Calculations on an isolated slab with 8 metal-atom layers built from bulk ferroelectric Pca21 Hf₀.₅Zr₀.₅O₂ in the (011) orientation (polar axis c, Hf and Zr in alternate planes, with 1 NH3 taken up on each face per 37 Å² cell) with r2SCAN+rVV10 (remark: not checked against measurements; it may have no barrier to the lower form; only metastable) yield an average net cation charge from Bader analysis in cation layer 7, counted from the face with positive bound charge of 2.66 e and an average net cation charge from Bader analysis in cation layer 8, counted from the face with positive bound charge of 2.63 e.
With r2SCAN+rVV10, we obtain for an isolated slab with 8 metal-atom layers built from bulk ferroelectric Pca21 HfO₂ in the (011) orientation (polar axis c, with 1 × (O replaced by N on the positive face and O replaced by F on the negative face) per 37 Å² cell) (remark: not checked against measurements) an average net cation charge from Bader analysis in cation layer 7, counted from the face with positive bound charge of 2.68 e and an average net cation charge from Bader analysis in cation layer 8, counted from the face with positive bound charge of 2.61 e.
With r2SCAN+rVV10, we obtain for a free-standing (001) film of 8 cation layers cut from polar orthorhombic (Pca21) ZrO2 (polar axis c, with 2 H2O taken up on each face and 1 × (H⁺ taken off on the positive face and H⁺ added on the negative face) per 27 Å² cell) (remark: not checked against measurements) an average net cation charge from Bader analysis in cation layer 7, counted from the face with positive bound charge of 2.68 e and an average net cation charge from Bader analysis in cation layer 8, counted from the face with positive bound charge of 2.69 e.